- Rb₂KPuF₆ (#12): r²SCAN magnetic moment per atom 0.50 Bohr magnetons per atom
- K₅O₂Cl₂ (#12): r²SCAN+rVV10 magnetic moment per atom 0.11 Bohr magnetons per atom
- Mn2NiPd8 (C2/m): r²SCAN magnetic moment per atom 0.17 Bohr magnetons per atom
- TlPuVCl₆ (#163): r²SCAN+U magnetic moment per atom 0.00 Bohr magnetons per atom
- RbMn₃AlO₈ (#8): r²SCAN+U magnetic moment per atom 0.00 Bohr magnetons per atom
- Sr₂PuBr₆ (#12): r²SCAN+rVV10 magnetic moment per atom 0.67 Bohr magnetons per atom
- Zr₃Co₂Ir (#65): r²SCAN magnetic moment per atom 0.46 Bohr magnetons per atom
- CaCo3(CO3)4 (P1): r²SCAN+U magnetic moment per atom 0.00 Bohr magnetons per atom
- C₄H₁₂CuN₁₀O₂ (#14): r²SCAN+rVV10 magnetic moment per atom 0.03 Bohr magnetons per atom
- K₃LiNp₂O₆ (#12): r²SCAN magnetic moment per atom 0.00 Bohr magnetons per atom
- La₆PdGe₂ (#189): r²SCAN magnetic moment per atom 0.21 Bohr magnetons per atom
- BaFeN₂ (#15): r²SCAN magnetic moment per atom 0.00 Bohr magnetons per atom
- Sc₅TiC₄ (#12): r²SCAN magnetic moment per atom 0.11 Bohr magnetons per atom
- Li₂Tl₂PuSe₄ (#12): r²SCAN+rVV10 magnetic moment per atom 0.00 Bohr magnetons per atom
- HfNiRhGa (#216): r²SCAN magnetic moment per atom 0.00 Bohr magnetons per atom
- Rh₂NiSb (#59): r²SCAN magnetic moment per atom 0.23 Bohr magnetons per atom
- Zr₂CoAg (#123): r²SCAN magnetic moment per atom 0.00 Bohr magnetons per atom
- TlCaFeBr₅ (#15): r²SCAN+U+rVV10 magnetic moment per atom 0.00 Bohr magnetons per atom
- Na₃Sr₂WO₆ (#12): r²SCAN+U magnetic moment per atom 0.00 Bohr magnetons per atom
- MnGeTeO6 (P-31c): r²SCAN+U magnetic moment per atom 0.00 Bohr magnetons per atom
- Sc₂Zr₃ (#166): r²SCAN magnetic moment per atom 0.00 Bohr magnetons per atom
- K₃Pu(PO₄)₂ (#11): r²SCAN magnetic moment per atom 0.36 Bohr magnetons per atom
- MnPtCr₂O₈ (#65): r²SCAN+U magnetic moment per atom 0.08 Bohr magnetons per atom
- RbMnAsO (#26): r²SCAN magnetic moment per atom 0.00 Bohr magnetons per atom